First-principles data

crystal, symmetry, method, remark, result
HgZrNSb, "P3m1, #156", PET-MAD-S 1.6 (machine-learned potential), doubtful: it relaxed to a cell whose proportions differ from the given one's by over 8%, E_f 0.10 eV per atom
SiSSe, P3m1, PBE+D3(BJ), -, atomic volume 19.3 A^3/atom